r2SCAN on r2SCAN+rVV10 geometries gives a surface Mo atom (bonded to H and 10 Mo, and to C of the adsorbate; level with the adsorbate-free surface's top heavy atom) beside intact adsorbed C2H4 on pristine molybdenum (110) substrate (at a coverage of 0.89/nm²) (remark: at best metastable, as a reacted form is lower) a ground-state Bader charge of Mo of 0.13 e and a Bader charge of Mo with the core hole (hole charge included) of -0.31 e. r2SCAN+rVV10 gives Mo adatom on a free-standing h-BN monolayer with a 21.8° 5-7 grain boundary with N-N bonds (as-landed position, atom supplied from below) a Bader partial charge of molybdenum of 0.09 e, a Hirshfeld magnetic moment of Mo of 5.66 μ_B, a total magnetic moment of 6 μ_B and a d$_{min}$(Mo–B) of 2.90 Å.